DFT results

According to LDA, trigonal PbSi<sub>7</sub>C<sub>4</sub>Ge<sub>4</sub> (P3m1) (at p = 7.5 GPa) has a density of states within about 0.4 eV of the Fermi energy of 0.279 states/eV per atom.
According to PET-MAD-S 1.6 (machine-learned potential), ScAuGe (F-43m) has a G<sub>H</sub> of 38.24 GPa, a Young's modulus (Voigt–Reuss–Hill average) of 101.8 GPa, a stiffness matrix element C11 of 129.8 GPa, a stiffness matrix element C12 of 85.40 GPa, a stiffness matrix element C44 of 55.04 GPa and a ν<sub>VRH</sub> of 0.331.